Ca3V2O7 in I4/mmm
functional: DFT (r2SCAN)
cell length a: 3.743 angstrom
lattice parameter c: 19.41 angstrom
ρ: 4.082 g/cm3
average nearest-neighbor distance: 2.014 angstrom
average distance d_avg from Ca to the 9 nearest atoms: 2.592 angstrom

RuIr3Si2 in Pmc2_1, No. 26
functional: DFT (r2SCAN)
cell length a: 3.981 angstrom
unit-cell parameter b: 7.560 angstrom
lattice parameter c: 5.312 angstrom

Pb4SeTe3 in Pmmm, No. 47, Bi substituting for Pb (site 2 of 3), 1 in 16
functional: DFT (r2SCAN)
cell length a: 4.555 angstrom
unit-cell parameter b: 6.453 angstrom
lattice parameter c: 9.113 angstrom
average distance from the dopant site to its 6 nearest neighbors: 3.151 angstrom
atomic volume change ΔΩ/Ω_0: -0.269 %

CuNbO3 in P-1, No. 2, Ag substituting for Cu, 1 in 6
functional: DFT (r2SCAN)
cell length a: 5.215 angstrom
unit-cell parameter b: 5.280 angstrom
lattice parameter c: 5.550 angstrom
atomic volume change ΔΩ/Ω_0: 4.392 %

CoNiCu2 in P3m1
functional: DFT-PBEsol
cell length a: 2.476 angstrom
lattice parameter c: 8.171 angstrom

TiVO3 in P1
functional: DFT (r2SCAN)
remark: not the ground state
cell length a: 5.055 angstrom
unit-cell parameter b: 5.475 angstrom
lattice parameter c: 7.457 angstrom

tetradymite (Bi2Te2S) in R-3m, No. 166, Si substituting for S, 14.3% Si
functional: r2SCAN+D3(BJ)
cell length a: 4.249 angstrom
lattice parameter c: 30.26 angstrom
average distance from the dopant site to its 6 nearest neighbors: 2.940 angstrom
atomic volume change ΔΩ/Ω_0: -0.881 %

Al2Si2O7 in P21/c
functional: DFT (r2SCAN)
cell length a: 4.737 angstrom
unit-cell parameter b: 9.293 angstrom
lattice parameter c: 5.349 angstrom

Ni2As in Fm-3m, No. 225
functional: DFT (r2SCAN)
cell length a: 5.421 angstrom

Co2NiAgAl4 in C2/m, No. 12, Fe substituting for Co, 1 in 8
functional: DFT (r2SCAN)
cell length a: 5.983 angstrom
unit-cell parameter b: 11.66 angstrom
lattice parameter c: 2.907 angstrom
average distance from the dopant site to its 14 nearest neighbors: 2.681 angstrom
atomic volume change ΔΩ/Ω_0: 0.867 %

Sc4MnCu3 in Pmmm, No. 47
functional: DFT (r2SCAN)
cell length a: 3.288 angstrom
unit-cell parameter b: 4.616 angstrom
lattice parameter c: 9.307 angstrom
ρ: 5.002 g/cm3
average nearest-neighbor distance: 2.797 angstrom
average distance d_avg from Mn to the 8 nearest atoms: 2.877 angstrom

Zr6FeAs2 in P31m, No. 157
functional: DFT (r2SCAN)
cell length a: 7.522 angstrom
lattice parameter c: 3.555 angstrom

Co2AgCu3 in P3m1, No. 156
functional: DFT (r2SCAN)
cell length a: 2.592 angstrom
lattice parameter c: 12.69 angstrom

InAlS2 in C2/m, No. 12, I substituting for S (2-fold site), 1 in 16
functional: DFT (r2SCAN)
cell length a: 10.70 angstrom
unit-cell parameter b: 5.914 angstrom
lattice parameter c: 6.715 angstrom
average distance from the dopant site to its 2 nearest neighbors: 2.652 angstrom
atomic volume change ΔΩ/Ω_0: 3.918 %

Cu2ZnSnS4 in I-4, No. 82
functional: DFT (r2SCAN)
cell length a: 5.415 angstrom
lattice parameter c: 10.81 angstrom
measured: a = 5.455, c = 10.85 Å

Y3ScO6 in R-3, Al substituting for Sc (site 1 of 2), 1 in 4
functional: DFT (r2SCAN)
cell length a: 9.422 angstrom
lattice parameter c: 10.79 angstrom
average distance from the dopant site to its 6 nearest neighbors: 1.959 angstrom
atomic volume change ΔΩ/Ω_0: -2.002 %

NbMoS3Se, Br substituting for Se in a sheet, 1 in 6
functional: DFT (r2SCAN)
cell length a: 3.314 angstrom
unit-cell parameter b: 5.743 angstrom
thickness t measured between outermost atomic centres: 3.351 angstrom
average distance from the dopant site to its 3 nearest neighbors: 2.661 angstrom
per-atom area change ΔA/A_0: -0.015 %

ZnHg3Te4 in P-43m
functional: DFT (r2SCAN)
cell length a: 6.459 angstrom
ρ: 7.256 g/cm3
average nearest-neighbor distance: 2.735 angstrom
average distance d_avg from Hg to the 4 nearest atoms: 2.841 angstrom

antifluorite Mg2Ge in Fm-3m, No. 225, Br substituting for Ge, 1 in 16
functional: DFT (r2SCAN)
cell length a: 6.400 angstrom
average distance from the dopant site to its 8 nearest neighbors: 3.026 angstrom
atomic volume change ΔΩ/Ω_0: 1.585 %

Pt5Au in P4/mmm, No. 123
functional: DFT (r2SCAN)
cell length a: 2.810 angstrom
lattice parameter c: 11.89 angstrom
ρ: 20.75 g/cm3
average nearest-neighbor distance: 2.778 angstrom
minimum atomic pair distance r_min: 2.769 angstrom

PbF3 in Fm-3m
functional: hybrid DFT (HSE06)
cell length a: 9.013 angstrom
ρ: 4.793 g/cm3
average nearest-neighbor distance: 2.117 angstrom
mean nearest-neighbor distance d_NN(F): 2.072 angstrom

NbCrMo4 in P2/m, No. 10
functional: DFT-PBEsol
cell length a: 4.395 angstrom
unit-cell parameter b: 4.392 angstrom
lattice parameter c: 5.152 angstrom
ρ: 9.756 g/cm3
average nearest-neighbor distance: 2.689 angstrom
average distance d_avg from Nb to the 8 nearest atoms: 2.690 angstrom

Mn3GeC in R-3m, Al substituting for Ge, 1 in 7
functional: DFT (r2SCAN)
cell length a: 5.692 angstrom
lattice parameter c: 6.961 angstrom
average distance from the dopant site to its 12 nearest neighbors: 2.804 angstrom
atomic volume change ΔΩ/Ω_0: -1.005 %

MoP2 in Cmc21, Au substituting for Mo, 1 in 12
functional: DFT (r2SCAN)
cell length a: 3.161 angstrom
unit-cell parameter b: 11.29 angstrom
lattice parameter c: 5.043 angstrom
average distance from the dopant site to its 7 nearest neighbors: 2.611 angstrom
atomic volume change ΔΩ/Ω_0: 1.659 %

GaAl3Sb4 in Pmm2, No. 25, As substituting for Sb (next to 3 Al and 1 Ga), 1 in 16
functional: DFT (r2SCAN)
cell length a: 4.339 angstrom
unit-cell parameter b: 8.678 angstrom
lattice parameter c: 6.135 angstrom
average distance from the dopant site to its 4 nearest neighbors: 2.510 angstrom
atomic volume change ΔΩ/Ω_0: -1.507 %

BaV3O8 in P2_1/m, No. 11, K substituting for Ba, 1 in 4
functional: DFT (r2SCAN)
cell length a: 7.412 angstrom
unit-cell parameter b: 5.492 angstrom
lattice parameter c: 8.301 angstrom
average distance from the dopant site to its 12 nearest neighbors: 3.046 angstrom
atomic volume change ΔΩ/Ω_0: 0.030 %

Cu2HgGeS3Se in Cm
functional: hybrid DFT (HSE06)
cell length a: 7.918 angstrom
unit-cell parameter b: 7.884 angstrom
lattice parameter c: 6.644 angstrom
ρ: 5.700 g/cm3
average nearest-neighbor distance: 2.319 angstrom
conventional unit cell angle β: 126.1 degrees

In2Ga2PAs3 in C2, No. 5
functional: DFT (r2SCAN)
cell length a: 12.96 angstrom
unit-cell parameter b: 5.847 angstrom
lattice parameter c: 5.846 angstrom

Sr3Ni4Ge4 in I-43m, No. 217
functional: DFT (r2SCAN)
cell length a: 7.489 angstrom

MgAg2In in Fm-3m, No. 225
functional: DFT (r2SCAN)
cell length a: 6.689 angstrom
ρ: 7.875 g/cm3
average nearest-neighbor distance: 2.896 angstrom
minimum atomic pair distance r_min: 2.896 angstrom

CdZn3S3Se in P3m1, No. 156, Ga substituting for Cd (next to 4 S), 1 in 8
functional: DFT (r2SCAN)
cell length a: 3.919 angstrom
lattice parameter c: 26.08 angstrom
average distance from the dopant site to its 4 nearest neighbors: 2.432 angstrom
atomic volume change ΔΩ/Ω_0: -0.147 %

altaite (PbTe), Zn substituting for Pb, 1 in 16
functional: DFT (r2SCAN)
cell length a: 6.548 angstrom
atomic volume change ΔΩ/Ω_0: 0.554 %